Calculated properties

AlMo3Zr2 [R-3m] by PBEsol => formation energy -0.2 eV per atom
Cu2ScLaO2Te2 [P4mm] by HSE06 => electron effective mass 0.73 electron masses
In2LaNaBr6 [R3] by LAK (remark: doubtful: it includes the strain energy of another functional's geometry) => formation energy -1.8 eV per atom
SiSn [P63mc], (0001) in-plane biaxial strain of +1% by MS-PBEl => volume 28 Å³ per atom
TiNbSi4C6 [Pmm2] by r²SCAN => volume 11 Å³ per atom
InZn2PN4 [I-4] by r²SCAN => volume 12 Å³ per atom
BiTa5 [Cmmm] by SevenNet-l3i5 (machine-learned potential) (remark: doubtful: it relaxed to a cell whose proportions differ from the given one's by over 8%) => bulk modulus 170 GPa
BeB2C2 [Pnnm] by SCAN0 => computed band gap 3.1 eV